DFT results

[DFT (PBE)] InAl2P3 (space group Cmc21): average volume per atom = 22.5 Å^3/atom
[DFT (PBEsol)] spinel ZnIn2O4 (space group Fd-3m): lowest zone-center optical phonon frequency (negative if imaginary) = 75.97 cm^-1, double refraction (ne − no) = 0.000